DFT results

## surface-hydroxylated (1̄11)-oriented monoclinic HfO₂ carrying 2.3 terminally bound and 2.3 bridged OH per nm², reaction [C6H6N]* + HfCl4 → Cl* + [C6H6N]HfCl3 at a full inhibitor layer of aniline (bound by aniline + OH* → C6H6N* + H2O; 4.6 per nm²), at a gas pressure of 10 Pa, in a 1.31 nm² simulation cell
transition-state theory on rev-vdW-DF2//r2SCAN+rVV10 results
remark: not checked against measurements; a higher saddle may lie on the way; an unconfirmed saddle; with estimated vibrations
log10 of the site-normalized net reaction rate in s⁻¹ at 150 °C, with competing channels neglected: -34.5
log10 of the site-normalized net reaction rate in s⁻¹ at 250 °C, with competing channels neglected: -28.2
log10 of the site-normalized net reaction rate in s⁻¹ at 350 °C, with competing channels neglected: -23.9

## bare Pt(111), reaction MoCl5 → MoCl4* + Cl* at a full inhibitor layer of butanethiol (bound by BuSH → C4H9S* + ½ H2; 5.4 per nm²), less one molecule per cell,, 1.67 nm² cell
optB88-vdW//r2SCAN+rVV10 results
remark: not checked against measurements; from a constrained structure, not a true saddle; the inhibitors move aside, over an unknown barrier
energy of the transition state with respect to the separated reactants: -0.79 eV
activation energy from the adsorbed state: 0.71 eV
TS energy on the inhibited surface relative to that on the uninhibited surface, each at its best site: 1.56 eV

## amorphous WO₃ with 4.1 OH/nm² (model of the native oxide on W), reaction Mo(cht)(CO)3 → Mo(cht)(CO)2* + CO (Mo(cht)(CO)3 = tricarbonyl(cycloheptatriene)molybdenum), at a gas pressure of 10 Pa, in a 1.46 nm² simulation cell
transition-state theory on r2SCAN+rVV10 results
remark: this method missed its lab check on sticking probabilities; a structure isn't fully relaxed; one patch of a glass that a learned potential made; the path was followed in a higher electronic state
Arrhenius activation energy for reaction from the adsorbed state (250 °C): 1.71 eV
log10 of the first-order pre-exponential factor for reaction of the adsorbed species in s⁻¹ at 250 °C: 13.7
base-10 logarithm of the unimolecular rate constant from the adsorbed state in s⁻¹ at 250 °C: -2.9
log10(k_−1/s⁻¹) for the reverse step at 250 °C: 9.3
log10 of the reactive sticking coefficient at 250 °C: -13.0

## TiN(111), with a full layer of O in the places of the next N, and H on one O in three, carrying the product of Ru(chd)(CO)3 → Ru(chd)(CO)2* + CO, reaction Ru(chd)(CO)2* + H2 → RuH(chd)(CO)2* + H* (with that H on an atom that held the fragment), cell footprint 0.93 nm²
RPBE//r2SCAN+rVV10 results
remark: not checked against measurements
activation energy from the adsorbed state: 0.19 eV
energy of the transition state with respect to the separated reactants: 0.19 eV
largest barrier from a minimum on the path itself: 0.69 eV